First-principles data

- MgGeTeO₆ [No. 102]: HSEsol net moment 0.00 μB per atom
- Sr₂Pb₂CuFeO₆ [No. 26]: r²SCAN+U net moment 0.00 μB per atom